First-principles data

| Compound | Space group | System | Theory | Remark | Result |
|---|---|---|---|---|---|
| 4H-silicon carbide | - | F_C, quasi-cubic (k) C site, total magnetic moment 1 μB for q = 0 and 0 μB for q = -1, metastable configuration for q = -1 | DD-r2SCAN | - | ΔQ (0/-1) 1.20 amu^½ Å; maximum atomic displacement between charge states 0 and -1 0.16 angstrom |
| monoclinic HfO2 | P21/c | interstitial Hf, net spin 0 μB at charge +4 and 1 μB at charge +3 | DD-r2SCAN | an unsure charge correction | ΔQ (+4/+3) 1.94 amu^½ Å; maximum atomic displacement between charge states +4 and +3 0.09 angstrom |
| β-silicon nitride | P6_3/m | Mg_Si, total spin moment of 2 μB in the 0 charge state and 1 μB in the -1 charge state | DD-r2SCAN | - | ΔQ (0/-1) 1.12 amu^½ Å; maximum atomic displacement between charge states 0 and -1 0.10 angstrom |
| alpha-quartz silica | P3_221 | H_i–O_i pair, μ_tot(q = 0) = 1 μB, μ_tot(q = -1) = 0 μB, q = 0 in a metastable atomic configuration | DFT (r2SCAN) | - | ΔQ (0/-1) 6.56 amu^½ Å; maximum atomic displacement between charge states 0 and -1 0.77 angstrom |
| InGaZnO4 (IGZO) | P2/m | Sn_Ga–H_i pair, cation-ordered structure, total magnetic moment 1 μB for q = +1 and 0 μB for q = 0, metastable configuration at q = +1 | hybrid DFT (HSE06) | one charge is never the lowest (negative U); the pair isn't bound at some charges | ΔQ (+1/0) 3.57 amu^½ Å; maximum atomic displacement between charge states +1 and 0 0.67 angstrom |
| diamond cubic silicon | Fd-3m | W_i, total spin moment of 1 μB in the +1 charge state and 0 μB in the 0 charge state | DD-r2SCAN | - | ΔQ (+1/0) 1.04 amu^½ Å; maximum atomic displacement between charge states +1 and 0 0.07 angstrom |
| hexagonal gallium nitride | - | Os_Ga, total spin moment of 0 μB in the +1 charge state and 1 μB in the 0 charge state | hybrid DFT (HSE06) | - | ΔQ (+1/0) 2.56 amu^½ Å; maximum atomic displacement between charge states +1 and 0 0.18 angstrom |